DFT results

Crystal & Symmetry & System & Method & Remark & Result \\
\hline
MoTeO6 & C2/c & - & r2SCAN+U & - & ΔE$_f$ -1.4 eV per atom \\
cubic zinc(II) sulfide & - & neutral vacancy on the zinc sublattice (V$_{Zn}$) & r2SCAN & - & net moment change per monovacancy (ΔM$_{vac}$) 1.57 Bohr magnetons \\
CuIn$_4$SbF$_{20}$ & P$\bar{1}$ & - & HSE06+D3 & the magnetic order is undecided & maximum magnetic moment on an individual atom 1.33 Bohr magnetons; saturation magnetisation μ_0M_s 0.06 T; FM stabilisation energy against the most favourable competing order 0.0 meV per magnetic atom \\
Pt$_7$IrO$_{15}$F & P3$_2$ & - & B3LYP & - & V/N 10 A^3/atom \\
KSrHfTaN$_4$ & P2/m & - & r2SCAN & - & density 7.99 g/cc; energy relative to competing phases 88 meV/atom; cohesive energy (E$_{coh}$) 5.82 eV per atom \\
Mg3Nb2O8 & Cmce & - & r2SCAN & - & total magnetic moment per atom 0.0 μB per atom \\
HgBe$_4$Te$_5$ & I$\bar{4}$ & - & r2SCAN+rVV10 & - & shear modulus of elasticity 34 GPa; elastic modulus (E) 86 GPa \\
Fe$_3$CoAl$_4$ & P4/mmm & (104) facet & r2SCAN & - & workfunction 4.6 eV \\